Task: estimate the optPBE-vdW result for CdHg<sub>2</sub>Se<sub>3</sub> (F222) (remark: doubtful: the k-mesh, or the interpolation on it, may be too coarse).
Answer: D(E) averaged from about 0.2 eV below to about 0.2 eV above E<sub>F</sub> 0.289 states/eV per atom

Q: What does HSE06 hybrid DFT give for U2BiN2 (I4/mmm) (+2.4% biaxial strain in the (001) plane)?
A: The D(E) averaged from about 0.2 eV below to about 0.2 eV above E<sub>F</sub> is 0.475 states/eV per atom, the spin polarization near E<sub>F</sub> is 61.70 % and the maximum local spin moment is 1.409 μ_B.

Q: What does vdW-DF-cx give for VRe<sub>7</sub> (P4/mmm) (lattice parameters set to VW<sub>7</sub> values)?
A: The D(E) averaged from about 0.2 eV below to about 0.2 eV above E<sub>F</sub> is 1.003 states/eV per atom.

Q: What does r2SCAN meta-GGA give for Ti<sub>3</sub>Cu<sub>5</sub>Al<sub>2</sub> (P4/mmm) (remark: doubtful)?
A: The D(E) averaged from about 0.2 eV below to about 0.2 eV above E<sub>F</sub> is 0.910 states/eV per atom.

Q: What does TPSS give for AlB2-type YSi<sub>2</sub> (uniaxial [0001] strain of +1%)?
A: The D(E) averaged from about 0.2 eV below to about 0.2 eV above E<sub>F</sub> is 0.569 states/eV per atom and the mean Fermi speed is 7.159 10⁵ m/s.

Q: What does TM give for PdPtGe (P6<sub>3</sub>mc) (biaxially strained by +1.2% in the (0001) plane)?
A: The D(E) averaged from about 0.2 eV below to about 0.2 eV above E<sub>F</sub> is 0.350 states/eV per atom.

Task: estimate the MS2 result for HfMnPt<sub>2</sub> (P4/mmm).
Answer: D(E) averaged from about 0.2 eV below to about 0.2 eV above E<sub>F</sub> 0.463 states/eV per atom, mean Fermi speed 4.308 10⁵ m/s, spin polarization near E<sub>F</sub> -92.13 % and maximum local spin moment 3.053 μ_B

Task: estimate the BLYP result for WIr<sub>5</sub> (Amm2) (biaxially strained by +2.4% in the (100) plane).
Answer: D(E) averaged from about 0.2 eV below to about 0.2 eV above E<sub>F</sub> 0.823 states/eV per atom